an adlayer of CH2CHCHCH2 on Mo(110), 1.12 nm² cell / r2SCAN+rVV10//rev-vdW-DF2 / average binding energy per adsorbate at 0.9 per nm², with negative meaning bound -3.27 eV / average binding energy per adsorbate at 1.8 per nm², with negative meaning bound -3.22 eV / average binding energy per adsorbate at 2.7 per nm², with negative meaning bound -3.12 eV / average binding energy per adsorbate at 3.6 per nm², with negative meaning bound -2.94 eV
C6H6 adsorbed on Ru(10-15), simulation cell of 1.69 nm² in the surface plane / optB88-vdW//rev-vdW-DF2 (remark: not checked against measurements; at best metastable in rev-vdW-DF2; a forced packing, past saturation) / average binding energy per adsorbate at 3.5 per nm², with negative meaning bound -1.10 eV
overlayer of NH3 on Si-terminated MnP-type RhSi(011) (axes b < a < c), simulation cell of 1.58 nm² in the surface plane / rev-vdW-DF2 (remark: not checked against measurements) / average binding energy per adsorbate at 0.6 per nm², with negative meaning bound -1.16 eV / average binding energy per adsorbate at 2.5 per nm², with negative meaning bound -0.99 eV / average binding energy per adsorbate at 3.8 per nm², with negative meaning bound -0.81 eV
adlayer of 1,5-cyclooctadiene on the Cu(111) surface, 0.9 nm² cell, cod: 1,5-cyclooctadiene / rev-vdW-DF2 (remark: not checked against measurements; at best metastable in rev-vdW-DF2; a forced packing, past saturation) / average binding energy per adsorbate at 4.4 per nm², with negative meaning bound 1.55 eV
an adlayer of iPr-dad on Al/Co-terminated CoAl(110), 1.6 nm² cell, iPr-dad: 1,4-diisopropyl-1,4-diazabutadiene / RPBE//rev-vdW-DF2 (remark: not checked against measurements; at best metastable in rev-vdW-DF2; a forced packing, past saturation) / average binding energy per adsorbate at 3.1 per nm², with negative meaning bound 3.02 eV
an adlayer of CH3 on N-terminated ε-TaN(10-11), 1.12 nm² cell / r2SCAN+rVV10//rev-vdW-DF2 (remark: not checked against measurements) / average binding energy per adsorbate at 0.9 per nm², with negative meaning bound -2.74 eV / average binding energy per adsorbate at 3.6 per nm², with negative meaning bound -2.77 eV / average binding energy per adsorbate at 5.4 per nm², with negative meaning bound -2.60 eV / average binding energy per adsorbate at 7.1 per nm², with negative meaning bound -2.49 eV / average binding energy per adsorbate at 8.9 per nm², with negative meaning bound -2.22 eV / average binding energy per adsorbate at 10.7 per nm², with negative meaning bound -2.01 eV
adlayer of cod on Al-terminated θ-CuAl2(001), 1.46 nm² cell, cod: 1,5-cyclooctadiene / rev-vdW-DF2 (remark: not checked against measurements; the surface itself rearranges; a forced packing, past saturation) / average binding energy per adsorbate at 4.1 per nm², with negative meaning bound -0.38 eV / average binding energy per adsorbate at 4.8 per nm², with negative meaning bound 0.77 eV
layer of adsorbed NO on Si-terminated hexagonal MoSi2(10-11), simulation cell of 1.07 nm² in the surface plane / r2SCAN+rVV10//rev-vdW-DF2 (remark: not checked against measurements; the surface itself rearranges; at best metastable in rev-vdW-DF2; a structure isn't fully relaxed) / average binding energy per adsorbate at 10.3 per nm², with negative meaning bound -1.76 eV
layer of adsorbed CO on β-Mo2N(001) with mixed Mo/N termination, simulation cell of 1.08 nm² in the surface plane / rev-vdW-DF2 (remark: not checked against measurements; the surface itself rearranges; a forced packing, past saturation) / average binding energy per adsorbate at 16.7 per nm², with negative meaning bound -0.79 eV
atomic Zn adlayer on Co(0001), simulation cell of 0.85 nm² in the surface plane / optB88-vdW//rev-vdW-DF2 (remark: not checked against measurements) / average binding energy per adsorbate at 1.2 per nm², with negative meaning bound -1.36 eV / average binding energy per adsorbate at 11.8 per nm², with negative meaning bound -1.49 eV / average binding energy per adsorbate at 14.1 per nm², with negative meaning bound -1.51 eV / average binding energy per adsorbate at 16.5 per nm², with negative meaning bound -1.48 eV / average binding energy per adsorbate at 18.8 per nm², with negative meaning bound -1.47 eV
NO-covered Si-terminated C54-TiSi2(111), simulation cell of 1.36 nm² in the surface plane / r2SCAN+rVV10//rev-vdW-DF2 (remark: not checked against measurements; may be too high, as it was run without spin) / average binding energy per adsorbate at 0.7 per nm², with negative meaning bound -2.57 eV / average binding energy per adsorbate at 2.9 per nm², with negative meaning bound -2.55 eV / average binding energy per adsorbate at 4.4 per nm², with negative meaning bound -2.50 eV
NO overlayer on ScSi(010) (mixed Sc/Si termination, c < a < b), simulation cell of 1.16 nm² in the surface plane / RPBE//rev-vdW-DF2 (remark: not checked against measurements; at best metastable in rev-vdW-DF2) / average binding energy per adsorbate at 0.9 per nm², with negative meaning bound -2.65 eV
an adlayer of AlF on Rh(211), 1.07 nm² cell / r2SCAN+rVV10//rev-vdW-DF2 (remark: not checked against measurements; the surface itself rearranges; the slab's lower magnetic state isn't used) / average binding energy per adsorbate at 16.9 per nm², with negative meaning bound -4.00 eV
NO adsorbed on Ir(211), simulation cell of 1.09 nm² in the surface plane / r2SCAN+rVV10//rev-vdW-DF2 / average binding energy per adsorbate at 12.8 per nm², with negative meaning bound -2.05 eV / average binding energy per adsorbate at 13.7 per nm², with negative meaning bound -1.93 eV / average binding energy per adsorbate at 14.6 per nm², with negative meaning bound -1.82 eV / average binding energy per adsorbate at 16.4 per nm², with negative meaning bound -1.64 eV
adlayer of NO on the Si-terminated (10-12) surface of TaSi2, simulation cell of 1.53 nm² in the surface plane / optB88-vdW//rev-vdW-DF2 (remark: not checked against measurements; the surface itself rearranges; at best metastable in rev-vdW-DF2; the program warned about an electronic state) / average binding energy per adsorbate at 9.8 per nm², with negative meaning bound -2.14 eV
an adlayer of CO on Pt(111), 1.29 nm² cell / rev-vdW-DF2 / average binding energy per adsorbate at 13.2 per nm², with negative meaning bound -1.26 eV / average binding energy per adsorbate at 14.8 per nm², with negative meaning bound -1.12 eV
Ni/Si-terminated NiSi(010) surface with an adsorbed PF3 layer (lattice constants b < a < c), simulation cell of 1.16 nm² in the surface plane / optB88-vdW//rev-vdW-DF2 (remark: not checked against measurements; the surface itself rearranges) / average binding energy per adsorbate at 4.3 per nm², with negative meaning bound -1.03 eV / average binding energy per adsorbate at 5.2 per nm², with negative meaning bound -0.97 eV
adlayer of C6H6 on the Al-terminated (110) surface of Al3Ti, simulation cell of 1.87 nm² in the surface plane / optB88-vdW//rev-vdW-DF2 (remark: not checked against measurements; at best metastable in rev-vdW-DF2; a forced packing, past saturation) / average binding energy per adsorbate at 4.3 per nm², with negative meaning bound 0.95 eV
CO on CoSi2(110) with mixed Co/Si termination, simulation cell of 1.21 nm² in the surface plane / RPBE//rev-vdW-DF2 (remark: not checked against measurements; a forced packing, past saturation) / average binding energy per adsorbate at 11.5 per nm², with negative meaning bound -0.56 eV
CO* adlayer on TiSi(210) (Si termination, b < c < a), simulation cell of 0.97 nm² in the surface plane / r2SCAN+rVV10//rev-vdW-DF2 (remark: not checked against measurements; at best metastable in rev-vdW-DF2; a forced packing, past saturation) / average binding energy per adsorbate at 16.4 per nm², with negative meaning bound -0.55 eV
AlCl on IrAl(110) with mixed Al/Ir termination, simulation cell of 1.02 nm² in the surface plane / rev-vdW-DF2 (remark: not checked against measurements) / average binding energy per adsorbate at 7.8 per nm², with negative meaning bound -3.03 eV / average binding energy per adsorbate at 8.8 per nm², with negative meaning bound -2.91 eV
an adlayer of AlCl on Al/Rh-terminated RhAl(110), 1.01 nm² cell / RPBE//rev-vdW-DF2 (remark: not checked against measurements) / average binding energy per adsorbate at 1.0 per nm², with negative meaning bound -2.67 eV / average binding energy per adsorbate at 3.0 per nm², with negative meaning bound -2.67 eV / average binding energy per adsorbate at 4.0 per nm², with negative meaning bound -2.64 eV / average binding energy per adsorbate at 4.9 per nm², with negative meaning bound -2.52 eV / average binding energy per adsorbate at 5.9 per nm², with negative meaning bound -2.46 eV / average binding energy per adsorbate at 6.9 per nm², with negative meaning bound -2.38 eV
an adlayer of NH3 on W(110), 1.14 nm² cell / optB88-vdW//rev-vdW-DF2 (remark: at best metastable in rev-vdW-DF2; the program warned about an electronic state) / average binding energy per adsorbate at 8.8 per nm², with negative meaning bound -0.56 eV
an adlayer of NO on N/Ti-terminated TiN(100), 1.07 nm² cell / rev-vdW-DF2 (remark: not checked against measurements; a forced packing, past saturation) / average binding energy per adsorbate at 17.7 per nm², with negative meaning bound -1.15 eV